Calculated properties

LAK + Boltzmann transport with a constant mean free path predicts that monoclinic Rh₂BaSi₂ (space group #14) (r2SCAN-relaxed structure, b < c < a) (remark: the same calculation in r2SCAN missed its lab check; the mean Hall coefficient's sign depends on the scattering that is assumed; so anisotropic that a polycrystal's value can lie far from the mean) has an orientation-averaged normal Hall coefficient at 295 K (low field, negative for n-type conduction) of 0.482 ×10⁻¹⁰ m³/C. ωB97M-V/SMD//B3LYP-D4 with 12 explicit outer waters predicts that the aqueous equilibrium [Zr(HPO4)(OH)2(H2O)3] ⇌ [Zr(HPO4)(OH)3(H2O)2]⁻ + H⁺ (ligand, in any protonation state: phosphate) (remark: this method missed its lab check; the method's mean absolute error on like measurements is 1.6 log units) has a pK_a at 25 °C of 5.0 and a standard free energy of reaction (ΔG°_r, 25 °C) of 28.8 kJ/mol.